Computed values

Calculations on the band of the O-H stretch of weakly hydrogen-bonded OH bonded to Si (one mode per cell) at the reacting site before the step O-Hf(C5H5)(NMe2)(OH)* + H2O → O-Hf(C5H5)(OH)2* + HNMe2 (earlier: HfCp(NMe2)3 binds at O-H and loses NMe2 as HNMe2, then H2O replaces the grafted group's NMe2 with OH, releasing HNMe2) on α-cristobalite SiO2(101) with 4.9 single silanols per nm² (1.6 nm² cell) with GGA-PBEsol (remark: not checked against measurements; rough, from few k-points) yield a sum of the two in-plane components of the infrared intensity per cell of 420 km/mol.